{"formula": "pristine molybdenum (110) substrate", "case": "surface Mo atom (bonded to H and 10 Mo; level with the adsorbate-free surface's top heavy atom) beside intact adsorbed Ta(NtBu)(NEt2)3, surface concentration Γ = 0.65 nm⁻²", "xc": "RPBE ΔSCF on r²SCAN+rVV10 geometries", "remark": "its lab check passed, but had no case like this", "E_B(Mo 3d5/2) (E_F = 0, calibrated to one experimental line) [eV]": 227.62, "ΔBE(Mo 3d5/2) vs. the substrate peak [eV]": -0.27}